Q: What does LAK on r²SCAN geometries give for a Zn atom (bonded to 4 O at 1.92 to 2.02 Å) in amorphous InGaZnO4 of low density (4.75 g/cm³) (defect-free, quenched sample 3) (remark: such values missed their lab check; a learned potential made the glass)?
A: The ⁶⁷Zn quadrupole coupling constant (C_Q) is -20.7 MHz.